Simulation summary

compound & symmetry & system & theory & theoretical electronic band gap [eV] & experimental value \\
\hline
MnGaSn & - & (001) surface slab, roughly 12 Å in thickness, outermost Sn sites occupied by Zn & hybrid DFT (HSE06) & 0.00 & - \\
FePt2Ni8 & - & (100) surface slab, thickness: approx. 12 Å, indexing: ordered cell, substitution: Pd for outermost Pt & hybrid DFT (HSE06) & 0.00 & - \\
low cristobalite (SiO2) & - & (001) slab, 10.6 Å thin film & N12-SX & 5.65 & bulk SiO2 (phase not stated): band gap = 9.0 eV (indirect) \\
V5Ni & Cmmm & (010) slab, 6.0 Å thin film & hybrid DFT (HSE06) & 0.00 & - \\
CsRbLiCdF6 & F-43m & - & WC & 0.00 & - \\
CoNi2Cu & I4/mmm & (100) slab, 7.0 Å thin film & DFT (LDA) & 0.00 & - \\
Hf3ZrO2 & Imma & - & DFT (PBEsol) & 0.00 & - \\
RhNi3 & I4/mmm & (100) slab, 7.1 Å thin film & DFT (PBEsol) & 0.00 & - \\